First-principles data

formula	case	theory	remark	initial-state O 1s binding-energy shift (relative to its element's mean in the defect-free film) [eV]	initial-state O 1s binding-energy shift (relative to the same atom without the defect) [eV]
amorphous-phase InGaZnO4	O atom (bonded to 1 Ga and 2 Zn; 3.22 Å from the defect) at an O vacancy holding two H (charge 0; as two H on metals; the missing O was bonded to 2 In, 1 Ga and 1 Zn; nearest metals Ga at 2.1 Å, In at 2.2 Å, Zn at 2.3 Å, In at 2.5 Å and Zn at 3.2 Å)	DFT (r2SCAN)	not checked against measurements; a learned potential made the glass; with the core hole its sign may differ	-1.02	0.01